Computed values

Crystal; Space group; Case; Theory; Remark; Result
ZrBa2Li2S5; #12; -; PET-OMat-S (machine-learned potential); -; atomic volume 23.8 A^3/atom
Ni2Co3Ru2; #8; -; r2SCAN; -; "N(E) within ~0.2 eV of E_F 0.947 states/eV per atom; spin polarisation in the vicinity of the Fermi level -30.92 %; maximum site-projected spin moment 2.087 μ_B"
rock-salt gallium telluride; -; gallium-site cobalt (Co(Ga)), 1 out of 16; PBEsol; -; substitutional energy 0.54 eV
(010)-oriented ordered Ga0.6Al0.4P0.4Sb0.6 surface; #8; d_slab = 4.1 Å; PBEsol; -; ionisation energy 5.18 eV
Hf3PdCu2Zn3; P-62m; -; r2SCAN; doubtful: it includes the strain energy of another functional's geometry; formation energy from the elements -0.33 eV/atom
(101)-oriented Ru2CsAs2 surface; #139; d_slab = 15.5 Å; MGGAC; -; N(E) within ~0.2 eV of E_F 0.668 states/eV per atom
Cd5S2Se3; I-4m2; neutral Cd interstitial, 30-atom cell; v2-sregTM; -; "calculated maximum gap around the Fermi energy 0.448 eV; calculated E_gap (HOMO-LUMO) 0.000 eV"
Cu4I3Cl; P-42m; S substituting for I (site 1 of 2), under -1% of biaxial strain in the (001) plane (on the ordered crystal's own axes), 8.33% S; PBEsol; -; "calculated maximum gap around the Fermi energy 0.920 eV; calculated E_gap (HOMO-LUMO) 0.000 eV"